Simulation summary

At the r2SCAN level, (100) cleavage through a layer of substitutional B on N sites in titanium(III) nitride in Fm-3m (2.79 B per nm² or 1 per 4 primitive cells of the plane, neutral cell, cut between atomic planes 2.12 Å apart, with Ti and N outermost on both sides, with B on the relaxed surface after cleaving) shows a vacuum work function (of the face with B) of 3.43 eV.
According to r2SCAN, (100) cleavage through a layer of substitutional Se on Mo sites in molybdenum in Im-3m (2.52 Se per nm² or 1 per 4 primitive cells of the plane, neutral cell, cut between atomic planes 1.58 Å apart, with Se on the relaxed surface after cleaving) (remark: r2SCAN probably overstates the clean faces' magnetism) has a vacuum work function (of the face with Se) of 3.39 eV.
According to RPBE, Pt(111) with a 1 ML pseudomorphic Ru cap (remark: the added element's arrangement is assumed) has a vacuum work function of 5.05 eV.
According to r2SCAN, a diplatinum silicide(110) slab in I4/mmm (16.7 Å slab, relaxed in the 1×1 cell, cut between atomic planes 1.39 Å apart, with Pt outermost on one side and Si on the other) has a vacuum work function (on the side cut with Pt outermost) of 5.36 eV and a vacuum work function (on the side cut with Si outermost) of 4.44 eV.
According to PBEsol, a nickel disilicide(375) slab (fluorite structure, unreconstructed, terrace ending in a whole Si-Ni-Si layer, vicinal to (111), third lowest-energy edge termination in PBEsol at midway chemical potentials, whose least coordinated atom is Ni with 4 neighbours, with 1 fewer Si atom per period than the crystal and its terraces would have) (remark: not checked against measurements) has a vacuum work function of 4.59 eV.
At the r2SCAN level, an elemental cadmium(10-10) slab in P6_3/mmc (15.4 Å slab, relaxed in the 1×1 cell, cut between atomic planes 1.71 Å apart) (remark: may depend on the slab's thickness) shows a vacuum work function of 4.07 eV. When Cd (hcp (A3), P63/mmc) is measured, the work function is 4.04 eV (photoelectric).
At the r2SCAN level, the (110) surface of CuPd in Pm-3m (16.9 Å slab, relaxed in the 1×1 cell, cut between atomic planes 2.11 Å apart, with Cu and Pd outermost on both sides) shows a vacuum work function of 5.04 eV.
According to r2SCAN, the (101) surface of ZrAl3 in I4/mmm (D023 structure, 15.6 Å slab, relaxed in the 1×1 cell, cut between atomic planes 0.49 Å apart, with Al outermost on both sides) has a vacuum work function (the lower of its 2 distinct values) of 4.10 eV and a vacuum work function (the higher of its 2 distinct values) of 4.68 eV.
At the LDA on rescaled PBEsol geometries level, a nickel(111) slab in Fm-3m (unreconstructed) (remark: not checked against measurements) shows a vacuum work function of 5.50 eV. In experiments on it, the work function is 5.22 eV (fcc, single crystal, (111) face, thermionic emission).
At the r2SCAN+rVV10 level, Al(111) with 25% of its top-layer atoms replaced by Cr (remark: the added element's arrangement is assumed) shows a vacuum work function of 4.22 eV.
At the r2SCAN level, the (111) surface of IrAl in Pm-3m (15.5 Å slab, with a stepped cut in a cell of 4.23 × 7.33 Å) (remark: r2SCAN probably overstates the clean faces' magnetism) shows a vacuum work function of 4.90 eV.
At the PBEsol level, the (13 11 -1) surface of Rh in Fm-3m (unreconstructed, vicinal to (110)) (remark: not checked against measurements) shows a vacuum work function of 4.69 eV.